Simulation summary

## Al₃Mn₄Ta (No. 123), (110) facet, 10.6 Å thick film
SOGGA results
magnetic moment: 1.06 μB/atom

## orthorhombic BiFeO₃, (100) facet, 5.5 Å thick film
hybrid DFT (HSE06) results
remark: not the ground state
magnetic moment: 1.00 μB/atom

## Ti3In (Fm-3m), (110) surface, 9.3 Å film
AM05 results
remark: doubtful: the cells may differ in a second way, such as a distortion that only some of them made, so their differences needn't come from the stated change
magnetic moment: 0.13 μB/atom

## Cl₆InK₂Ti (No. 148)
vdW-DF results
magnetic moment: 0.10 μB/atom

## Hf5Fe4Al (P4/mmm), (110) surface, 8.8 Å film
DFT (r2SCAN) results
magnetic moment: 0.32 μB/atom

## CoNi₂ (No. 164)
WC results
magnetic moment: 1.00 μB/atom

## AlCo₅ (No. 189), (101̄0) facet, 7.4 Å thick film
DFT (PBEsol) results
magnetic moment: 1.23 μB/atom

## Al₄CoCuRu₂ (No. 99), (110) facet, 10.5 Å thick film
hybrid DFT (HSE06) results
magnetic moment: 0.12 μB/atom

## Al₃Co₂Zn (No. 123), (101) facet, 10.9 Å thick film
HSEsol results
magnetic moment: 0.32 μB/atom

## La₂MgMnO₆ (No. 148), (112̄0) facet, 11.0 Å thick film
r2SCAN+rVV10 results
magnetic moment: 0.30 μB/atom

## GeNi₅, thin (100)-oriented layer, thickness ≈ 11 Å, Pt substituted for the outermost Ni
hybrid DFT (HSE06) results
magnetic moment: 0.45 μB/atom

## UCoP2 (P4/nmm), (100) surface, 5.5 Å film
PBEsol+SOC results
magnetic moment: 0.35 μB/atom

## zinc-blende MnSe (F-43m)
DFT (LDA) results
magnetic moment: 2.44 μB/atom

## Au₄Fe₂Pd₃ (No. 12)
DFT (PBEsol) results
magnetic moment: 0.78 μB/atom

## cattierite (CoS₂), (001) facet, 10.8 Å thick film
DFT (PBEsol) results
magnetic moment: 0.00 μB/atom

## GdKTe₄ (No. 125), (100) facet, 6.7 Å thick film
DFT (r2SCAN) results
magnetic moment: 1.17 μB/atom